Computed values

Calculations on Zr3Ti2Ag (P4/mmm) with DFT-PBEsol yield a N(E) within ~0.2 eV of E_F of 1.187 states/eV per atom, a modulus of rigidity (Hill average) of 42.59 GPa, an isotropic Young's modulus in the Voigt–Reuss–Hill (VRH) scheme of 112.9 GPa, a C11 of 165.5 GPa, a C12 of 59.18 GPa and a C13 of 94.21 GPa. With DFT-r2SCAN, we obtain for the (110) surface of Sr4Cu2Al3 (C2/m) (11.7 Å film) a N(E) within ~0.2 eV of E_F of 0.630 states/eV per atom. Calculations on a (110)-oriented surface of cubic WSTe (F-43m) (slab thickness = 9.0 Å) with v2-sregTM yield a N(E) within ~0.2 eV of E_F of 0.429 states/eV per atom. Calculations on the (110) surface of ScZr3Cu4 (P4/mmm) (11.3 Å film) with LDA (VWN) yield a N(E) within ~0.2 eV of E_F of 1.194 states/eV per atom. Calculations on the (110) surface of Hf3Fe2Cu (P4/mmm) (6.6 Å film) with r²SCAN+rVV10 yield a N(E) within ~0.2 eV of E_F of 0.819 states/eV per atom. Calculations on hexagonal ScCuGe (P-62m) with vdW-DF yield a N(E) within ~0.2 eV of E_F of 0.165 states/eV per atom. Calculations on a (110)-oriented surface of tetragonal Hf3Ru2Ni (P4/mmm) (slab thickness = 9.0 Å) with DFT-r2SCAN yield a N(E) within ~0.2 eV of E_F of 0.767 states/eV per atom. With rVV10, we obtain for a sheet of Ti3Te2 (I4/mmm) (1 layer) a N(E) within ~0.2 eV of E_F of 1.015 states/eV per atom. Calculations on a (001)-oriented surface of tetragonal CoNi2 (I4_1/amd) (slab thickness = 10.3 Å) with DFT-PBEsol yield a N(E) within ~0.2 eV of E_F of 1.470 states/eV per atom and a maximum spin magnetic moment on a single atom of 1.974 μ_B. With r²SCAN+rVV10, we obtain for tetragonal Sc4Ru3Fe (I4/mmm) a N(E) within ~0.2 eV of E_F of 0.591 states/eV per atom, an electron spin polarization in an energy window around E_F of -12.33 % and a maximum spin magnetic moment on a single atom of 2.804 μ_B. Calculations on a (100) thin film of WRh2Co (~8 Å thick ({0001} of the parent hexagonal lattice)) with HISS yield a N(E) within ~0.2 eV of E_F of 0.317 states/eV per atom, an electron spin polarization in an energy window around E_F of -39.61 % and a maximum spin magnetic moment on a single atom of 2.085 μ_B. With DFT-r2SCAN, we obtain for a (110)-oriented surface of tetragonal MgSc3Ni2 (P4/mmm) (slab thickness = 6.7 Å) (remark: doubtful) a N(E) within ~0.2 eV of E_F of 0.719 states/eV per atom. With DFT-r2SCAN, we obtain for orthorhombic V2Ni3 (Cmcm) a N(E) within ~0.2 eV of E_F of 0.814 states/eV per atom, an electron spin polarization in an energy window around E_F of 7.59 % and a maximum spin magnetic moment on a single atom of 0.744 μ_B. With DFT-HSE06, we obtain for a (110)-oriented surface of tetragonal MgPt2Al (P4/mmm) (slab thickness = 8.2 Å) a N(E) within ~0.2 eV of E_F of 0.309 states/eV per atom. Calculations on a (0001)-oriented surface of hexagonal AuAl (P6_3/mcm) (slab thickness = 7.1 Å) with optB88-vdW (remark: doubtful) yield a N(E) within ~0.2 eV of E_F of 0.366 states/eV per atom. Calculations on a (11-20)-oriented surface of rhombohedral Sc4RhInGa2 (R-3m) (slab thickness = 4.7 Å) with DFT-HSE06 yield a N(E) within ~0.2 eV of E_F of 0.663 states/eV per atom. Calculations on the (100) surface of V2Sn (I4/mmm) (8.1 Å film) with r²SCAN+rVV10 yield a N(E) within ~0.2 eV of E_F of 0.818 states/eV per atom. With r²SCAN+SOC, we obtain for cubic MgGa3 (Pm-3m) a N(E) within ~0.2 eV of E_F of 0.326 states/eV per atom and a Fermi velocity averaged over the Fermi surface of 13.28 10⁵ m/s. Calculations on the (100) surface of Ag4Zn5 (I4/mmm) (16.5 Å film) with DFT-PBEsol yield a N(E) within ~0.2 eV of E_F of 0.301 states/eV per atom. Calculations on the (100) surface of Ca2ScCu9 (C2/m) (12.2 Å film) with vdW-DF2 yield a N(E) within ~0.2 eV of E_F of 0.519 states/eV per atom. Calculations on a (0001)-oriented surface of trigonal RhPt2Ga2 (P-3m1) (slab thickness = 10.4 Å) with DFT (LDA) (remark: doubtful) yield a N(E) within ~0.2 eV of E_F of 0.423 states/eV per atom. Calculations on a (100)-oriented surface of orthorhombic Pt2GeBi (Pbcm) (slab thickness = 7.8 Å) with r²SCAN+SOC yield a N(E) within ~0.2 eV of E_F of 0.500 states/eV per atom. Calculations on a (100)-oriented surface of monoclinic Ag2Zn8Ga (C2/m) (slab thickness = 6.7 Å) with DFT-PBEsol yield a N(E) within ~0.2 eV of E_F of 0.265 states/eV per atom. With DFT-PBEsol, we obtain for a (10-10)-oriented surface of rhombohedral Sc4PdCu2Ga (R-3m) (slab thickness = 5.3 Å) a N(E) within ~0.2 eV of E_F of 0.927 states/eV per atom. With DFT-r2SCAN, we obtain for the (100) surface of TiB (Cmcm) (9.8 Å film) a N(E) within ~0.2 eV of E_F of 0.479 states/eV per atom. With DFT (LDA), we obtain for monoclinic FeAs4 (C2/m) a N(E) within ~0.2 eV of E_F of 0.122 states/eV per atom. With HSE12, we obtain for a (101)-oriented surface of tetragonal Sc4Zn (I4/mmm) (slab thickness = 6.4 Å) a N(E) within ~0.2 eV of E_F of 0.492 states/eV per atom. With r²SCAN+SOC, we obtain for the (001) surface of Ba3CaMg (Cmcm) (12.5 Å film) a N(E) within ~0.2 eV of E_F of 1.514 states/eV per atom. With DFT-PBEsol, we obtain for a (001) thin film of Ta2W (t ≈ 10 Å, outermost Ta atoms replaced with Ti) a N(E) within ~0.2 eV of E_F of 0.855 states/eV per atom. Calculations on a (010)-oriented surface of monoclinic CaAg3Ga3 (P2_1/m) (slab thickness = 10.9 Å) with DFT-PBEsol yield a N(E) within ~0.2 eV of E_F of 0.423 states/eV per atom. With DFT-HSE06, we obtain for a (110)-oriented surface of tetragonal MoRu2Ni2 (I4mm) (slab thickness = 7.4 Å) a N(E) within ~0.2 eV of E_F of 0.900 states/eV per atom. With DFT-r2SCAN, we obtain for a (001)-oriented surface of tetragonal ScHf4N4 (I4/m) (slab thickness = 9.0 Å) a N(E) within ~0.2 eV of E_F of 0.405 states/eV per atom.